First-principles data

## Li2PbCl6 (P-31m, No. 162)
r2SCAN+rVV10 results
average volume per atom: 21.9 A^3/atom

## CsLuO2 (Pna2_1, No. 33)
HSE06 hybrid DFT results
computed E_gap: 4.62 eV

## TlGaF6 (R-3, No. 148)
r2SCAN+rVV10 results
average volume per atom: 12.8 A^3/atom

## Ge, doped with 10^20.28 cm⁻³ Ga, grown at 840 °C
HSE (25% exact exchange in Si, 33% in Ge) defect energies with mass action results
log₁₀ of the valence-band hole concentration in cm⁻³: 20.28
log₁₀(solubility/cm⁻³): 20.67

## chalcopyrite cadmium silicon arsenide
evGW0 results
computed E_gap: 1.55 eV
experimental value: band gap 1.55 eV (chalcopyrite, 298 K, direct)

## MgCo2P2 (I4/mmm)
r2SCAN meta-GGA results
remark: the magnetic order is undecided
total magnetic moment per atom: 0.00 μB/atom

## epsilon-dititanium nitride
r2SCAN meta-GGA results
density ρ: 4.95 g/cm3
energy relative to the most stable decomposition products: -52 meV per atom
cohesive energy (E_coh): 6.18 eV per atom
N(E_F): 0.45 per eV per atom
experimental value: density 4.91 g/cm³ (X-ray density)

## Au2PbP2 (Cmcm, No. 63)
r2SCAN meta-GGA results
density ρ: 10.41 g/cm3
cohesive energy (E_coh): 3.45 eV per atom
N(E_F): 0.345 per eV per atom

## TiVN2 (P6_3/mmc, No. 194)
r2SCAN meta-GGA results
average volume per atom: 9.1 A^3/atom

## LiSb3O8 (Cmmm, No. 65)
a learned potential, which relaxed it where DFT didn't results
MLFF-relaxed volume: 10.96 A^3/atom
formation energy from geometry optimization with a machine learning interatomic potential alone: -1.736 eV per atom
MLIP E_hull (MLIP-relaxed structure): 20 meV per atom

## CaLaNi4 (F-43m, No. 216), H in an interstitial position
r2SCAN meta-GGA results
E_b of one added H atom: 0.40 eV
relaxation volume of one H interstitial: 5.3 Å^3
change in total magnetic moment of the cell on adding one H atom: 0.00 μ_B

## LaCo2B2 (I4/mmm, No. 139)
r2SCAN meta-GGA results
total magnetic moment per atom: 0.00 μB/atom